Calculated properties

formula  symmetry  method  shear sound speed (polycrystalline) [km/s]  Debye characteristic temperature from elastic data [K]
CsKSe  No. 129  DFT (PBEsol)  1.390  137.1
AsBiO5Pb  No. 2  hybrid DFT (HSE06)  1.765  226.6